Simulation summary

Crystal	Symmetry	System	Functional	Result
Ba$_{2}$UMnO$_{6}$	#225	neutral manganese vacancy, 40 atoms per supercell	DFT-PBEsol	mean outward displacement of first-shell atoms from the defect site 0.162 angstrom; maximum change in position of a host atom 0.162 angstrom
RbSrSb	P4/nmm	(100) surface, 14.0 Å film	DFT (r2SCAN)	surface energy per unit area 0.40 J m⁻²
HfZrSnS$_{6}$	#146	2D form, 1-layer	r2SCAN+D3(BJ)+SOC	cleavage energy E$_{cl}$ 0.30 J m⁻²
W$_{2}$Cr$_{4}$GeSi	#123	-	DFT (LDA)	density of states within about 0.4 eV of the Fermi energy 1.082 states/eV per atom; spin polarization near the Fermi level -8.47 %; largest atomic spin magnetic moment 0.532 Bohr magnetons